* Mo2VO6 (#136): r2SCAN+U worst-axis ρ_0λ 125 ×10⁻¹⁶ Ω m², current spin polarisation P 100 %
* In9Cu2La3 (#71): r2SCAN meta-GGA C44 34.2 GPa, C55 40.2 GPa, C66 33.9 GPa
* C14H14O2 (P-1): r2SCAN+rVV10 first-order pressure coefficient of the electronic gap -182 meV/GPa, theoretical band-gap deformation potential dE_g/d ln V 2.13 eV, theoretical dE_g^dir/d ln V 2.13 eV, bulk modulus under hydrostatic loading 11.7 GPa
* Rb2ZrIBr5 (I4mm): r2SCAN+rVV10 shifted to the HSE06 gap direct absorption edge (α = 1 μm⁻¹) 3.22 eV, theoretical blueshift of the absorption onset from the bandgap 0.01 eV, direct absorption edge (α = 10 μm⁻¹) 3.57 eV, linear absorption coefficient (direct transitions, 589 nm) 0.00 per μm, limiting efficiency of a 0.5-micrometre-thick solar cell based on the direct absorption spectrum 2.7 %
* HfCuSi (P4/nmm): r2SCAN meta-GGA reflectivity at 450 nm 44 %, reflectivity at 550 nm 45 %, reflectivity at 633 nm 45 %, reflectivity at 650 nm 44 %
* LiUNbO6 (P21/c): r2SCAN meta-GGA electron effective mass along [001] 1.1 m₀, electron effective mass along [010] 1.3 m₀
* As2I4 (#2): r2SCAN+rVV10 nearest-neighbour As–As distance 2.49 Å, NN As–I separation 2.59 Å
* Co5Fe (#164): r2SCAN meta-GGA CIELAB lightness 76, CIELAB a* 1, CIE b* -4, CIELAB chroma 4
* NiFe3V2P6O24 (#1): r2SCAN+U m(Ni) 1.69 μ_B
* MnVTa (#74): r2SCAN meta-GGA C11 329 GPa, C12 105 GPa, C13 153 GPa, C22 361 GPa, C23 95.1 GPa, C33 308 GPa
* CuTl2AsO4 (#4): r2SCAN meta-GGA first-order pressure coefficient of the electronic gap -48.6 meV/GPa, theoretical band-gap deformation potential dE_g/d ln V 0.99 eV, theoretical dE_g^dir/d ln V 1.13 eV, bulk modulus under hydrostatic loading 20.5 GPa
* BaFrAs (#62): r2SCAN+rVV10 V_zz at the As nucleus 2.18 ×10²¹ V/m², As quadrupolar asymmetry parameter η_Q 0.21, As quadrupolar coupling magnitude 16.4 MHz, maximum arsenic nuclear quadrupole resonance (NQR) frequency 8.24 MHz